Calculated properties

At the r2SCAN level, tetragonal Rh4SrB4 [P42/n] shows a volume-normalized absorption cross section of a small nanosphere in water (400–700 nm) of 14 μm²/μm³ and a volume-normalized absorption cross section of a small nanosphere in water (700–1350 nm) of 4.7 μm²/μm³. According to r2SCAN, CaMgAu5 [I-4m2] has a volume-normalized absorption cross section of a small nanosphere in water (400–700 nm) of 26 μm²/μm³ and a volume-normalized absorption cross section of a small nanosphere in water (700–1350 nm) of 4.1 μm²/μm³. According to r2SCAN, tetragonal MnTaZr2 [P4mm] has a volume-normalized absorption cross section of a small nanosphere in water (400–700 nm) of 11 μm²/μm³ and a volume-normalized absorption cross section of a small nanosphere in water (700–1350 nm) of 4.1 μm²/μm³. According to r2SCAN, hexagonal GaZnFe4C2 [P-6m2] has a volume-normalized absorption cross section of a small nanosphere in water (400–700 nm) of 13 μm²/μm³ and a volume-normalized absorption cross section of a small nanosphere in water (700–1350 nm) of 3.2 μm²/μm³. At the r2SCAN level, tetragonal AlNiPt2 [P4/mmm] shows a volume-normalized absorption cross section of a small nanosphere in water (400–700 nm) of 12 μm²/μm³ and a volume-normalized absorption cross section of a small nanosphere in water (700–1350 nm) of 3.3 μm²/μm³. According to r2SCAN, tetragonal GaIn3Zn4Ca2 [P-4m2] has a volume-normalized absorption cross section of a small nanosphere in water (400–700 nm) of 14 μm²/μm³ and a volume-normalized absorption cross section of a small nanosphere in water (700–1350 nm) of 6.2 μm²/μm³. At the r2SCAN level, orthorhombic Al3Ga8Y3 [Immm] shows a volume-normalized absorption cross section of a small nanosphere in water (400–700 nm) of 9.9 μm²/μm³ and a volume-normalized absorption cross section of a small nanosphere in water (700–1350 nm) of 3.1 μm²/μm³. According to r2SCAN+rVV10, rhombohedral Y2SbP [R-3m] has a volume-normalized absorption cross section of a small nanosphere in water (400–700 nm) of 11 μm²/μm³ and a volume-normalized absorption cross section of a small nanosphere in water (700–1350 nm) of 5.8 μm²/μm³. According to r2SCAN, hexagonal In3AgPd2Y3 [P-62m] has a volume-normalized absorption cross section of a small nanosphere in water (400–700 nm) of 17 μm²/μm³ and a volume-normalized absorption cross section of a small nanosphere in water (700–1350 nm) of 4.6 μm²/μm³. At the r2SCAN level, hexagonal Fe2W [P63/mmc] shows a volume-normalized absorption cross section of a small nanosphere in water (400–700 nm) of 9.8 μm²/μm³ and a volume-normalized absorption cross section of a small nanosphere in water (700–1350 nm) of 3.6 μm²/μm³. At the r2SCAN level, rhombohedral Al7Ag2Yb3 [R-3m] shows a volume-normalized absorption cross section of a small nanosphere in water (400–700 nm) of 13 μm²/μm³ and a volume-normalized absorption cross section of a small nanosphere in water (700–1350 nm) of 5.2 μm²/μm³. At the r2SCAN level, tetragonal ZnIrCa2N [P4/mmm] shows a volume-normalized absorption cross section of a small nanosphere in water (400–700 nm) of 19 μm²/μm³ and a volume-normalized absorption cross section of a small nanosphere in water (700–1350 nm) of 8.6 μm²/μm³. According to r2SCAN, trigonal Au6Sr3Ge2Si [P-3m1] has a volume-normalized absorption cross section of a small nanosphere in water (400–700 nm) of 16 μm²/μm³ and a volume-normalized absorption cross section of a small nanosphere in water (700–1350 nm) of 6.4 μm²/μm³. According to r2SCAN, cubic AlCu3 [Pm-3n] has a volume-normalized absorption cross section of a small nanosphere in water (400–700 nm) of 11 μm²/μm³ and a volume-normalized absorption cross section of a small nanosphere in water (700–1350 nm) of 6.0 μm²/μm³. According to r2SCAN, orthorhombic Zn5Au3La2 [Ibam] has a volume-normalized absorption cross section of a small nanosphere in water (400–700 nm) of 25 μm²/μm³ and a volume-normalized absorption cross section of a small nanosphere in water (700–1350 nm) of 4.0 μm²/μm³. At the r2SCAN level, hexagonal Pd6ZrSi4 [P-6m2] shows a volume-normalized absorption cross section of a small nanosphere in water (400–700 nm) of 13 μm²/μm³ and a volume-normalized absorption cross section of a small nanosphere in water (700–1350 nm) of 5.3 μm²/μm³. At the r2SCAN level, rhombohedral Ag4Mg2CaBa [R-3m] shows a volume-normalized absorption cross section of a small nanosphere in water (400–700 nm) of 44 μm²/μm³ and a volume-normalized absorption cross section of a small nanosphere in water (700–1350 nm) of 4.5 μm²/μm³. According to r2SCAN, monoclinic Pt2Rh3Mo4 [C2/m] has a volume-normalized absorption cross section of a small nanosphere in water (400–700 nm) of 7.5 μm²/μm³ and a volume-normalized absorption cross section of a small nanosphere in water (700–1350 nm) of 2.8 μm²/μm³. At the r2SCAN+rVV10 level, tetragonal Hg2SeS [I-42d] shows a volume-normalized absorption cross section of a small nanosphere in water (400–700 nm) of 11 μm²/μm³ and a volume-normalized absorption cross section of a small nanosphere in water (700–1350 nm) of 3.3 μm²/μm³. At the r2SCAN level, cubic Fe3Ge [Pm-3n] shows a volume-normalized absorption cross section of a small nanosphere in water (400–700 nm) of 14 μm²/μm³ and a volume-normalized absorption cross section of a small nanosphere in water (700–1350 nm) of 4.4 μm²/μm³. According to r2SCAN, cubic Cu7Pt [Fm-3m] has a volume-normalized absorption cross section of a small nanosphere in water (400–700 nm) of 21 μm²/μm³ and a volume-normalized absorption cross section of a small nanosphere in water (700–1350 nm) of 3.3 μm²/μm³. According to r2SCAN, Ca5YPt6 [Cmmm] has a volume-normalized absorption cross section of a small nanosphere in water (400–700 nm) of 30 μm²/μm³ and a volume-normalized absorption cross section of a small nanosphere in water (700–1350 nm) of 3.3 μm²/μm³. According to r2SCAN, tetragonal Al4Ta2Y [I4/mmm] has a volume-normalized absorption cross section of a small nanosphere in water (400–700 nm) of 13 μm²/μm³ and a volume-normalized absorption cross section of a small nanosphere in water (700–1350 nm) of 5.6 μm²/μm³. At the r2SCAN level, ScHf2Sb [Cmcm] shows a volume-normalized absorption cross section of a small nanosphere in water (400–700 nm) of 14 μm²/μm³ and a volume-normalized absorption cross section of a small nanosphere in water (700–1350 nm) of 6.1 μm²/μm³.